formula & symmetry & system & functional & remark & substitution energy E$_{sub}$ [eV] \\
\hline
hexagonal WC & P-6m2 & V substituting for W, 1 in 18 & HSE06 & - & 0.15 \\
Cu3Au-type SnNi$_3$ & - & Pb$_{\mathrm{Sn}}$, 1 of 8 replaced & BEEF-vdW & - & 1.32 \\
Cu2ZrTe3 & C2/m & P substituting for Te (next to 2 Cu and 2 Zr), 1 in 12 & HSE06 & doubtful: it includes the strain energy of another functional's geometry & 1.08 \\
ZnAu$_2$At$_4$ & P$\bar{4}$2m, tetragonal & Cu$_{\mathrm{Zn}}$, 1 of 4 replaced & PBEsol & - & 1.01 \\
2H-NbS2 & P63/mmc & C substituting for S, 1 in 16 & LDA & doubtful: it includes the strain energy of another functional's geometry & 3.20 \\
Al$_3$Ga$_3$N$_5$P & Cm, monoclinic & C$_{\mathrm{N}}$ (site 1 of 5), 1 of 15 replaced & HSE06 & doubtful: it includes the strain energy of another functional's geometry & 2.19 \\
beta-HgS & - & Cl$_{\mathrm{S}}$, 1 of 16 replaced & SevenNet-0 (machine-learned potential) & - & -1.04 \\
Bi$_2$Pb$_2$S$_3$Po$_2$ & P$\bar{3}$m1, trigonal & Se$_{\mathrm{Po}}$, 1 of 8 replaced & vdW-DF-cx & doubtful: it includes the strain energy of another functional's geometry & -0.41 \\
ordered In$_{0.5}$Ga$_{0.5}$S$_{0.5}$Te$_{0.5}$ & Pm, monoclinic & Bi$_{\mathrm{Te}}$ (4-fold site), 1 of 8 replaced & SCAN+rVV10 & doubtful: it includes the strain energy of another functional's geometry & 1.37 \\
HgCu$_2$SiSe$_4$ & Pmn2$_1$, orthorhombic & Tl$_{\mathrm{Hg}}$, 1 of 4 replaced & r2SCAN+SOC & doubtful: it includes the strain energy of another functional's geometry & 0.41 \\
Ag$_2$MgGeS$_4$ & Pmn2$_1$, orthorhombic & Sb$_{\mathrm{Ge}}$, 1 of 4 replaced & r2SCAN & - & 1.55 \\
Ir2PtNiAl4 & P4mm & Ru substituting for Ir (8-fold site), 1 in 8 & r2SCAN & - & 0.12 \\